DFT results

the (010) orthorhombic Zr2ZnN surface in Cmcm was studied in DFT (PBEsol), where its surface formation energy equals 1.7 J m-2.

Within DFT (r2SCAN), the (100) tetragonal Cu2PS4 surface in I-42m is found to have a surface formation energy of 0.3 J m-2.

Within DFT (r2SCAN), the (111) surface of ScNi4Zn in F-43m (no spin) is found to have a surface formation energy of 2.1 J m-2.

the (110) tetragonal Zn3Ga2Ge3N8 surface in P-4 was studied in DFT (r2SCAN), where its surface formation energy equals 1.9 J m-2.